When an interstitial vanadium atom in diamond cubic Si (charge +2, spin 3/2, about Td symmetry, nucleus: Si with 4 Si at 2.35 to 2.36 Å, 6.09 Å from the atom with the most spin, mean of 24 alike) is calculated with PBEsol on HSE06 geometries (remark: the isotropic part lacks core polarization), the isotropic hyperfine interaction with the ²⁹Si nucleus is -0.97 MHz and the b(²⁹Si) (A∥ = a + 2b) is -0.26 MHz. When Fe on the Si site (Fe_Si) in 4H-SiC (P6_3mc) (4H polytype, charge -1, spin 5/2, on the hexagonal site of Si, about C3v symmetry, nucleus: Si with 4 C at 1.85 to 1.90 Å, 3.08 Å from the atom with the most spin, mean of 3 alike) is calculated with HSE (remark: the isotropic part lacks core polarization), the isotropic hyperfine interaction with the ²⁹Si nucleus is -2.89 MHz and the b(²⁹Si) (A∥ = a + 2b) is -0.63 MHz.